Calculations on Ag(C2H2N3)2⁻ (aq) (linear, singlet, ligand bound by 2 ring N; ligand, in any protonation state: 1,2,4-triazole) with B3LYP-D4/C-PCM with 12 explicit outer waters yield a d_av(Ag–N_ring) of 2.087 Å, a number of hydrogen bonds donated to outer-sphere water molecules of 0.00 and a n_HB accepted from outer-shell waters of 6.